First-principles data

Crystal, Symmetry, Case, Functional, Remark, Result
ordered CoGa₀.₈Al₀.₂, "P4/mmm, tetragonal", -, HSEsol, -, mean density of states in a window of roughly ±0.2 eV centred on E_F 0.255 states/eV per atom
Fe₄Pt(110) surface, "I4/m, tetragonal", 4.6 Å thick layer, HISS, -, mean density of states in a window of roughly ±0.2 eV centred on E_F 0.206 states/eV per atom; near-E_F spin polarization 41.12 %; maximum spin magnetic moment on a single atom 3.443 μ_B
FePd3, R-3m, "(11-20) surface, 4.1 Å film", r2SCAN meta-GGA, -, mean density of states in a window of roughly ±0.2 eV centred on E_F 0.736 states/eV per atom; near-E_F spin polarization -47.64 %; maximum spin magnetic moment on a single atom 3.381 μ_B
Rb₂LaOsO₆(110) surface, "Fm3̄m, cubic", 9.0 Å thick layer, HSE06 hybrid DFT, -, mean density of states in a window of roughly ±0.2 eV centred on E_F 0.296 states/eV per atom
ordered Zr₀.₅Ti₀.₅C(112̄0) surface, "R3̄m, rhombohedral", 4.8 Å thick layer, GGA-PBEsol, doubtful, mean density of states in a window of roughly ±0.2 eV centred on E_F 0.522 states/eV per atom
LaPtRhGe₂, -, "(100)-oriented film, film thickness ~8 Å, plane indexed on the ordered lattice, Ni replacing the outermost Pt atoms", optB88-vdW, -, mean density of states in a window of roughly ±0.2 eV centred on E_F 0.673 states/eV per atom
NiTi, Pnma, -, r2SCAN+rVV10, -, mean density of states in a window of roughly ±0.2 eV centred on E_F 0.748 states/eV per atom
Nb₂PdSi₂(100) surface, "P4/mbm, tetragonal", 19.1 Å thick layer, vdW-DF2, -, mean density of states in a window of roughly ±0.2 eV centred on E_F 0.740 states/eV per atom
Rh₂Sn₃, "P6₃/mmc, hexagonal", -, r2SCAN meta-GGA, -, mean density of states in a window of roughly ±0.2 eV centred on E_F 0.357 states/eV per atom
ScHfIr₂, "P4/mmm, tetragonal", -, GGA-PBEsol, -, mean density of states in a window of roughly ±0.2 eV centred on E_F 0.476 states/eV per atom; average v_F 5.126 10⁵ m/s; Voigt–Reuss–Hill shear modulus 73.97 GPa; E_VRH 196.3 GPa; elastic stiffness constant C11 282.1 GPa; elastic stiffness constant C12 121.3 GPa
PtSbSe(001) surface, "P2₁3, cubic", 9.5 Å thick layer, r2SCAN meta-GGA, -, mean density of states in a window of roughly ±0.2 eV centred on E_F 0.348 states/eV per atom
SrMgLaIn, F-43m, -, r2SCAN meta-GGA, -, mean density of states in a window of roughly ±0.2 eV centred on E_F 0.626 states/eV per atom; average v_F 3.565 10⁵ m/s
Ag₂Al(010) surface, "P2₁/m, monoclinic", 8.9 Å thick layer, GGA-PBEsol, -, mean density of states in a window of roughly ±0.2 eV centred on E_F 0.293 states/eV per atom
PdZn₈, "I4/mmm, tetragonal", -, GGA-PBEsol, -, mean density of states in a window of roughly ±0.2 eV centred on E_F 0.233 states/eV per atom; Voigt–Reuss–Hill shear modulus 30.67 GPa; E_VRH 84.20 GPa; elastic stiffness constant C11 163.8 GPa; elastic stiffness constant C12 68.50 GPa; elastic stiffness constant C13 96.09 GPa
Nb2RhCo2, P4/mbm, "(100) surface, 10.1 Å film", GGA-PBEsol, -, mean density of states in a window of roughly ±0.2 eV centred on E_F 0.995 states/eV per atom
ScZr₂P, "Cmcm, orthorhombic", -, r2SCAN meta-GGA, -, mean density of states in a window of roughly ±0.2 eV centred on E_F 0.928 states/eV per atom
FeRh₂Al₃, "P4/mmm, tetragonal", -, r2SCAN meta-GGA, -, mean density of states in a window of roughly ±0.2 eV centred on E_F 0.361 states/eV per atom
CuAuO₂(101̄0) surface, "P6₃/mmc, hexagonal", 10.3 Å thick layer, GGA-PBEsol, -, mean density of states in a window of roughly ±0.2 eV centred on E_F 0.601 states/eV per atom; maximum spin magnetic moment on a single atom 0.000 μ_B
Y₅N(112̄0) surface, "R3̄m, rhombohedral", 6.9 Å thick layer, GGA-PBEsol, -, mean density of states in a window of roughly ±0.2 eV centred on E_F 1.405 states/eV per atom
Pt₃Sn₄(001) surface, "C2/m, monoclinic", 10.8 Å thick layer, optB88-vdW, -, mean density of states in a window of roughly ±0.2 eV centred on E_F 0.514 states/eV per atom
ScZrZn3, Cmcm, "(010) surface, 12.7 Å film", SG4, -, mean density of states in a window of roughly ±0.2 eV centred on E_F 0.900 states/eV per atom
FeCo₃Ga₂, "P4/mmm, tetragonal", -, HSE06 hybrid DFT, -, mean density of states in a window of roughly ±0.2 eV centred on E_F 0.300 states/eV per atom; near-E_F spin polarization -10.60 %; maximum spin magnetic moment on a single atom 3.278 μ_B
CuBi, "Pmma, orthorhombic", "ultrathin sheet, 1L", BEEF-vdW, -, mean density of states in a window of roughly ±0.2 eV centred on E_F 0.280 states/eV per atom
Pt2Au, I4/mmm, -, HSE06 hybrid DFT, -, mean density of states in a window of roughly ±0.2 eV centred on E_F 0.874 states/eV per atom; average v_F 4.806 10⁵ m/s